First-principles data

With DFT-PBEsol, we obtain for the (110) face of Fe$_5$Pt$_3$PdNi [No. 99] (5.6 Å thick) a calculated electronic band gap of 0.0 eV.